Calculations on Hf$_3$TiO$_8$ (No. 12) (-1.6% (001) biaxial strain) with r2SCAN+D3(BJ) yield a cell volume per atom of 11.8 Å^3/atom.